When InMo3Te3 [P63/m] is calculated with DFT (r2SCAN), the shear modulus μ is 21 GPa and the elastic modulus is 53 GPa.
When CoMn<sub>5</sub>N<sub>2</sub> [Cmmm] is calculated with DFT (r2SCAN), the shear modulus μ is 93 GPa and the elastic modulus is 223 GPa.
When Mo<sub>3</sub>Na<sub>4</sub>As<sub>3</sub>H [P2<sub>1</sub>/m] (no spin) is calculated with r2SCAN+rVV10, the D(E<sub>F</sub>) is 0.30 per eV per atom.
We ran DFT (r2SCAN) on Zr3SnO8 [P-43m] and found that its ρ is 6.40 g/cm^3, its signed distance to the hull of all other phases (positive above) is 48 meV per atom and its cohesive energy is 6.79 eV/atom.
When Li3Cd6In3Te4Se8 [P-4] is calculated with r2SCAN+rVV10, the ρ is 5.17 g/cm^3, the signed distance to the hull of all other phases (positive above) is 31 meV per atom and the cohesive energy is 2.95 eV/atom.
When Hf11Sn2N10 [P-3m1] is calculated with DFT (r2SCAN), the magnetic moment per atom is 0.00 μ_B/atom.
When GeB<sub>3</sub>O<sub>6</sub> [Pa-3] is calculated with DFT (r2SCAN), the formation energy from the elements is -2.28 eV/atom.
We ran r2SCAN+rVV10 on PtRbCs<sub>5</sub>Te<sub>2</sub> [Pm] and found that its shear modulus μ is 6 GPa and its elastic modulus is 16 GPa.
When Sr2FeO3F [P4/nmm] is calculated with r2SCAN+U, the shear modulus μ is 51 GPa and the elastic modulus is 133 GPa.
We ran r2SCAN+U on pyrochlore TiPbO<sub>3</sub> and found that its shear modulus μ is 60 GPa and its elastic modulus is 158 GPa. In experiments on TiPbO3 (P4mm), the Young's modulus is 81 GPa (298 K).
When GaCoNb<sub>4</sub> [P4/mcc] is calculated with revTPSS, the magnetic moment per atom is 0.00 μ_B/atom.
When VCu<sub>3</sub>Te<sub>3</sub>Se [R3m] is calculated with DFT (r2SCAN), the shear modulus μ is 22 GPa and the elastic modulus is 54 GPa.
We ran DFT (r2SCAN) on Ba<sub>3</sub>IF<sub>5</sub> [P4/nmm] and found that its compression modulus is 28 GPa.
When Mo<sub>3</sub>Sc<sub>2</sub>O<sub>12</sub> [C2/c] is calculated with DFT (r2SCAN), the computed E<sub>g</sub> (direct) is 3.30 eV.
When Al<sub>3</sub>FeZr<sub>2</sub> [P6<sub>3</sub>/mmc] is calculated with DFT (r2SCAN), the ferromagnetic stabilization energy relative to the lowest competing magnetic order is -115 meV per magnetic atom.
We ran hybrid DFT (HSE06) on Na<sub>3</sub>TeF [Pm-3m] (carriers: electrons) and found that its minimum eigenvalue of the electron effective mass tensor at the HSE06 level is 0.26 m₀, its m<sub>e</sub>* (HSE06, heaviest direction) is 0.26 m₀, its conduction-band DOS effective mass from HSE06 is 0.25 m₀, its assured electron density-of-states effective mass (HSE06) is 0.25 m₀, its n-type Fermi surface complexity factor N<sub>v</sub>*K* from HSE06 is 0.9 and its assured Fermi surface complexity factor for electrons from HSE06 is 0.9.
We ran DFT (r2SCAN) on ZrAs<sub>2</sub>O<sub>7</sub> [P2<sub>1</sub>/c] and found that its ρ is 3.67 g/cm^3, its signed distance to the hull of all other phases (positive above) is -28 meV per atom and its cohesive energy is 5.14 eV/atom.
We ran DFT (r2SCAN) on Sn<sub>6</sub>Fe<sub>4</sub>Mn<sub>2</sub>Sc [Cmmm] and found that its compression modulus is 98 GPa.
When a (0001) slab of 1T-MnSe<sub>2</sub> (slab: large) is calculated with BEEF-vdW, on RPBE's structures, the E<sub>ads</sub>(O) from BEEF-vdW is 1.92 eV, the OOH adsorption energy (BEEF-vdW) is 4.67 eV and the BEEF-vdW adsorption energy difference E<sub>ads</sub>(O) − E<sub>ads</sub>(OOH) is -2.75 eV.
We ran DFT (r2SCAN) on ordered CaMg<sub>0.5</sub>Hg<sub>1.5</sub>O<sub>3</sub> [P6<sub>3</sub>/mcm] and found that its formation energy from the elements is -1.83 eV/atom.
We ran hybrid DFT (HSE06) on Zn<sub>3</sub>O<sub>2</sub>H<sub>2</sub>S<sub>2</sub> [Fdd2] and found that its computed energy band gap is 2.84 eV.
We ran DFT (r2SCAN) on Ni3Ga2Al [P-3m1] and found that its ρ is 8.00 g/cm^3, its signed distance to the hull of all other phases (positive above) is 24 meV per atom, its cohesive energy is 4.34 eV/atom and its D(E<sub>F</sub>) is 0.41 per eV per atom.
We ran DFT (r2SCAN) on Pt<sub>8</sub>Ru<sub>8</sub>Sc<sub>15</sub>Si [F-43m] and found that its magnetic moment per atom is 0.00 μ_B/atom.
When WMgYO<sub>5</sub> [Pbam] is calculated with DFT (r2SCAN), the computed E<sub>g</sub> (direct) is 1.69 eV.